At the PBEsol level, CrPd6In (space group P4/mmm) (+1.5% uniaxial strain along [100]) shows a V/N of 14.9 A^3/atom.